r2SCAN run on HfTi2In in P4/mmm, no. 123, O_i^{×} defect, supercell size: 32 atoms finished: maximum displacement of a host atom from its unrelaxed position = 0.117 Å
PBEsol run on Y3C2, (11-20) film, about 7 Å thick, with Sc for the outermost Y finished: E_vac − E_F = 2.78 eV
AK13 run on Cd3Hg3S5Te in P3m1, no. 156, Cd_Hg^{×} defect (site 1 of 3), supercell size: 36 atoms finished: calculated electronic gap between occupied and empty levels = 0.154 eV
r2SCAN run on Ta3Nb3AsP5 in P1, no. 1, V_Ta^{×} defect (next to 2 As and 4 P), supercell size: 48 atoms finished: average displacement of first-nearest-neighbor atoms away from the defect site = -0.033 Å, maximum displacement of a host atom from its unrelaxed position = 0.108 Å
PBEsol run on CuTe2Se2 in P-1, no. 2, V_Te^{×} defect, supercell size: 30 atoms finished: average displacement of first-nearest-neighbor atoms away from the defect site = 0.114 Å, maximum displacement of a host atom from its unrelaxed position = 1.232 Å
PET-OMAD-S (machine-learned potential) run on Y2SiGe2 in C2/m, no. 12 finished: mixing enthalpy with respect to Immm Y2Ge3 and Immm Y2Si3 = 10.65 meV atom⁻¹
r2SCAN+rVV10 run on WRh3 in P63/mmc, no. 194, Si_Rh defect, 1-in-18 replacement finished: density of electronic states g(E) within roughly 0.4 eV on either side of the Fermi level = 0.681 states/eV per atom
LDA run on TiMo3S2Te6 in Pm finished: density of electronic states g(E) within roughly 0.4 eV on either side of the Fermi level = 0.416 states/eV per atom
HSE06 run on anatase TiO2, Ru_Ti defect, 1-in-10 replacement (remark: doubtful) finished: calculated largest energy gap near the Fermi level = 2.139 eV [measured: undoped TiO2 (anatase, I41/amd): band gap = 3.2 eV]
HSE06 run on Ba8N4BrClI2 in P2/m, no. 10 (remark: doubtful) finished: reciprocal of the direction-averaged inverse hole effective mass = 1.619 m_0
PBEsol run on NaLa2TlSe3S in Pm finished: bulk modulus = 39 GPa
optB88-vdW run on Sc2PdAg in Fm-3m, no. 225, Sc_Pd^{×} defect, supercell size: 32 atoms finished: density of electronic states g(E) within roughly 0.4 eV on either side of the Fermi level = 0.959 states/eV per atom
HISS run on (001)-oriented Pt4In surface in Imma, no. 74, 13.9 Å thick layer finished: E_vac − E_F = 4.52 eV
r2SCAN run on CaY2Cu2Al7 in C2/m, neutral C interstitial, 36-atom cell finished: density of electronic states g(E) within roughly 0.4 eV on either side of the Fermi level = 0.328 states/eV per atom
HISS run on Mg4La2RhAg in Amm2, no. 38, Ag_i^{×} defect, supercell size: 32 atoms (remark: doubtful: a label or description may not fit the structure that was computed) finished: density of electronic states g(E) within roughly 0.4 eV on either side of the Fermi level = 0.450 states/eV per atom
r2SCAN+SOC run on SrCaPd4In2 in P-6m2, no. 187, Ca_Sr^{×} defect, 32-atom host supercell, chemical potentials taken from the elemental phases (remark: doubtful: it includes the strain energy of another functional's geometry) finished: defect formation enthalpy ΔH_f = 0.02 eV